Simulation summary

At the PET-OMat-S (machine-learned potential) level, the (110) surface plane of Zr$_3$NbN$_3$ (Cmcm) (12.6 Å film) shows a specific surface energy of 2.4 J/m^2. At the rev-vdW-DF2 level, the (010) surface of AgH3NBr (P21/m) (11.8 Å film) (remark: doubtful: it includes the strain energy of another functional's geometry) shows a specific surface energy of 0.2 J/m^2. At the GGA-PBEsol level, the (010) surface plane of IrSiTe (P2$_1$/c) (12.5 Å film) shows a specific surface energy of 1.5 J/m^2. According to r²SCAN, the (0001) surface plane of Fe$_2$CoNi$_2$ (R$\bar{3}$m) (10.1 Å film) has a specific surface energy of 1.9 J/m^2. At the EAM (force field) level, the (101) surface plane of Ag$_9$Cu (P4/mmm) (8.5 Å film) shows a specific surface energy of 1.0 J/m^2. At the MACE-MPA-0+D3(BJ) (machine-learned potential) level, the (110) surface plane of Sr$_4$CaO$_5$ (I4/m) (5.6 Å film) shows a specific surface energy of 1.2 J/m^2. At the r²SCAN level, the (100) surface plane of Fe$_5$Ga (C2/m) (10.4 Å film) shows a specific surface energy of 2.4 J/m^2. According to SOGGA, the (101) surface plane of RaZnPF (P4/nmm) (7.6 Å film) (remark: doubtful: it includes the strain energy of another functional's geometry) has a specific surface energy of 0.6 J/m^2. At the HSE level, the (11-20) surface of Co4NiCu (P3m1) (6.1 Å film) (remark: doubtful: it includes the strain energy of another functional's geometry) shows a specific surface energy of 1.6 J/m^2. At the LDA level, the (11-20) surface of In2Al3P4Sb (R3m) (8.2 Å film) (remark: doubtful: it includes the strain energy of another functional's geometry) shows a specific surface energy of 0.8 J/m^2. According to r²SCAN, the (010) surface plane of CuZnGaSe$_3$ (Cm) (7.9 Å film) has a specific surface energy of 0.4 J/m^2. According to PET-OMat-S (machine-learned potential), the (110) surface plane of MnFe$_2$Ni$_3$ (Amm2) (4.9 Å film) has a specific surface energy of 2.3 J/m^2. At the LDA level, the (100) surface of PtSn4 (P4/nbm) (9.7 Å film) (remark: doubtful: it includes the strain energy of another functional's geometry) shows a specific surface energy of 0.9 J/m^2. According to GGA-PBEsol, the (001) surface plane of TiTa$_2$W$_8$ (C2/m) (13.7 Å film) has a specific surface energy of 3.8 J/m^2. At the N12 level, the (001) surface of InTaO4 (C2/m) (13.2 Å film) (remark: doubtful: it includes the strain energy of another functional's geometry) shows a specific surface energy of 1.0 J/m^2. At the r²SCAN level, the (100) surface of Pt3In (I4/mmm) (6.1 Å film) shows a specific surface energy of 1.6 J/m^2. At the HISS level, the (10$\bar{1}$0) surface plane of Ca$_2$Cu$_3$Ga (P6$_3$/mmc) (4.6 Å film) (remark: doubtful: it includes the strain energy of another functional's geometry) shows a specific surface energy of 0.7 J/m^2. At the r²SCAN level, the (001) surface plane of FeNi$_2$ (Cmcm) (7.0 Å film) shows a specific surface energy of 2.5 J/m^2. According to r²SCAN+SOC, the (100) surface of CaScPt2Al (I-4m2) (8.3 Å film) has a specific surface energy of 1.2 J/m^2. According to r²SCAN, the (110) surface of Ti4TaRu5 (P4/mmm) (8.7 Å film) has a specific surface energy of 2.7 J/m^2. At the r²SCAN level, the (110) surface plane of MnFe$_4$Al$_3$ (P4/mmm) (4.0 Å film) (remark: doubtful) shows a specific surface energy of 1.4 J/m^2. At the GGA-PBEsol level, the (100) surface of Ta3V2C5 (C2/m) (4.4 Å film) shows a specific surface energy of 3.9 J/m^2. At the MACE-MPA-0 (machine-learned potential) level, the (100) surface plane of Y$_3$Pt (Pnma) (7.0 Å film) shows a specific surface energy of 0.9 J/m^2. At the MACE-MPA-0 (machine-learned potential) level, the (110) surface plane of FeRhPd (P4/nmm) (7.6 Å film) shows a specific surface energy of 1.9 J/m^2. At the r²SCAN level, the (0001) surface of Co3Ga2Al2 (R-3m) (12.8 Å film) shows a specific surface energy of 1.5 J/m^2. According to HSE, the (010) surface plane of MnFe$_3$Co$_2$ (Cmmm) (17.9 Å film) (remark: doubtful: it includes the strain energy of another functional's geometry) has a specific surface energy of 2.8 J/m^2. At the HSE level, the (100) surface plane of Sc$_5$As$_4$S (I4/m) (8.5 Å film) (remark: doubtful: it includes the strain energy of another functional's geometry) shows a specific surface energy of 1.0 J/m^2. According to HSE, the (100) surface of BaAl2Sn2 (P4/nmm) (7.6 Å film) (remark: doubtful: it includes the strain energy of another functional's geometry) has a specific surface energy of 0.5 J/m^2. According to r²SCAN+rVV10, the (0001) surface of Sc4Pd2Ag (R-3m) (14.8 Å film) has a specific surface energy of 1.2 J/m^2. According to SevenNet-l3i5 (machine-learned potential), the (001) surface of YNi4P2 (P42/mnm) (8.9 Å film) has a specific surface energy of 1.6 J/m^2. At the MACE-MPA-0 (machine-learned potential) level, the (110) surface plane of Sr$_2$IrGe (Amm2) (9.5 Å film) shows a specific surface energy of 0.7 J/m^2. At the HSE level, the (11-20) surface of Al5P3AsSb (R3m) (4.0 Å film) shows a specific surface energy of 0.6 J/m^2.